DFT results

Crystal; Space group; Theory; Result
cerium neptunium sulfide CeNpS3; Pnma; r²SCAN; magnetic moment 0.00 μB per atom
rubidium lanthanum yttrium sulfide Rb3La2YS6; C2/m; r2SCAN + SOC; r2SCAN gap with the coupling 2.84 eV
Mg-Au-Bi compound Mg3Au2Bi; P4/mmm; r²SCAN; bulk modulus 67 GPa
La-Mg-Pd-Zn compound LaMgPd4Zn2; R-3m; r²SCAN; "colour CIELAB (L*) 82; colour CIELAB (a*) 4; colour CIELAB (b*) 11; colour CIELAB (C*) 11"